Compound	Case	Functional	Remark	Result
bare noncrystalline Al2O3	reaction HfCl4 → HfCl3* + Cl* at a full inhibitor layer of aniline (bound by aniline → C6H6N* + H*; 2.7 per nm²), lateral cell area 1.11 nm², under 10 Pa of gas	transition-state theory on ωB97M-V//r2SCAN+rVV10	not checked against measurements; one patch of a glass that a learned potential made; other bonds change too; the product can fall back, so it assumes a further step that takes 1 s; with estimated vibrations	log10 of the net rate per site in s⁻¹ at 150 °C, for this reaction in the absence of competing ones -7.6; log10 of the net rate per site in s⁻¹ at 250 °C, for this reaction in the absence of competing ones -6.6; log10 of the net rate per site in s⁻¹ at 350 °C, for this reaction in the absence of competing ones -7.7
TiN(111) surface with 1 ML of F at the lattice positions of the next N layer	reaction F* + MoO2Cl2 → MoO2FCl2* (bound by one of its O in the place of that F), lateral cell area 0.93 nm², under 10 Pa of gas	transition-state theory on rev-vdW-DF2//r2SCAN+rVV10	this method missed its lab check on sticking probabilities; a higher saddle may lie on the way; includes a rearrangement of the surface; the saddle may be that of another motion	Arrhenius activation energy at 250 °C, relative to the adsorbed state 0.02 eV; common logarithm of the forward reaction rate coefficient (per second, from the adsorbed state) at 250 °C 12.8; log10 of the forward rate per site in s⁻¹ at 250 °C, ignoring the reverse reaction -0.9
β-Si3N4(0001) (surface groups per nm²: 6.0 Si-H, 6.0 NH)	reaction Ru(dmbd)(CO)3 → Ru(dmbd)(CO)2* + CO (Ru(dmbd)(CO)3 = tricarbonyl(2,3-dimethylbutadiene)ruthenium), lateral cell area 1.50 nm², under 10 Pa of gas	transition-state theory on optB88-vdW//r2SCAN+rVV10	r2SCAN+rVV10 missed its lab check on sticking probabilities	log10 of the net rate per site in s⁻¹ at 150 °C, for this reaction in the absence of competing ones -17.8; log10 of the net rate per site in s⁻¹ at 250 °C, for this reaction in the absence of competing ones -14.4; log10 of the net rate per site in s⁻¹ at 350 °C, for this reaction in the absence of competing ones -12.1; log10 of the net rate per site in s⁻¹ at 450 °C, for this reaction in the absence of competing ones -10.3
bare Pt(111) surface	reaction Hf(NMe2)4 → Hf(NMe2)3* + NMe2* (Hf(NMe2)4 = tetrakis(dimethylamido)hafnium) at a full inhibitor layer of butylphosphonic acid (bound by BuPO3H2 → PC4H10O3* + ½ H2; 4.8 per nm²), lateral cell area 1.67 nm², under 10 Pa of gas	transition-state theory on r2SCAN+rVV10	not checked against measurements; a surface atom is drawn up, over an unknown barrier; from a constrained structure, not a true saddle; the inhibitors move aside, over an unknown barrier; with estimated vibrations	log10 of the prefactor of the reaction from the adsorbed state in s⁻¹ at 250 °C 11.7; common logarithm of the forward reaction rate coefficient (per second, from the adsorbed state) at 250 °C -25.6
amorphous SiO2 with 4.1 OH per nm²	reaction O-H* + RuCpEt(CO)2 → O-Ru(C5H5)(CO)2* + C2H6 (RuCpEt(CO)2 = dicarbonyl(cyclopentadienyl)(ethyl)ruthenium) at a full inhibitor layer of acetic acid (bound by AcOH + OH* → C2H3O2* + H2O; 3.4 per nm²), less one molecule per cell,, 1.45 nm² cell	r2SCAN+rVV10	not checked against measurements; one patch of a glass that a learned potential made; the slab has a lower form	TS energy relative to separated reactants 0.97 eV; energy barrier with respect to the adsorbed state 1.71 eV; increase in TS energy caused by the inhibitor, relative to the uninhibited surface, each at its best site 0.85 eV; energy change of reaction from isolated reactants to adsorbed products -0.69 eV; overall energy change of reaction from isolated reactants to isolated products -0.39 eV
hydroxylated monoclinic HfO2(-111), with 2.3 terminal OH and 2.3 bridging OH per nm²	reaction O-[C3H9Si]* + Ru(EtCp)2 → O-Ru(EtCp)* + [C3H9Si]EtCp (Ru(EtCp)2 = bis(ethylcyclopentadienyl)ruthenium) at a full inhibitor layer of (dimethylamino)trimethylsilane (bound by SiMe3(NMe2) + H* → SiC3H9* + C2H7N; 3.1 per nm²), 1.31 nm² cell, gas at 10 Pa	transition-state theory on optB88-vdW//r2SCAN+rVV10	not checked against measurements; crowded by its periodic images; from a constrained structure, not a true saddle; with estimated vibrations	Arrhenius activation energy at 250 °C, relative to the adsorbed state 5.91 eV; common logarithm of the forward reaction rate coefficient (per second, from the adsorbed state) at 250 °C -43.8
bare W(110)	tetrakis(dimethylamido)hafnium adsorbed on a full inhibitor layer of pinacolborane (bound by HBpin → BC6H12O2* + ½ H2; 2.7 per nm²), 1.48 nm² cell	r2SCAN+rVV10	-	smallest separation between an N atom of the molecule and an H atom of an inhibitor 2.55 Å; vertical distance of the precursor's Hf above the undisturbed layer's highest heavy atom 2.8 Å; sum of the Bader net atomic charges over the adsorbed molecule 0.02 e
bare Ru(0001) surface	bis(ethylcyclopentadienyl)ruthenium adsorbed on a full inhibitor layer of phenylphosphonic acid (bound by PhPO3H2 → PC6H6O3* + ½ H2; 1.9 per nm²), slab cell with a surface area of 1.57 nm²	rev-vdW-DF2//r2SCAN+rVV10	not checked against measurements	E_ads of the molecule (negative = bound) -1.04 eV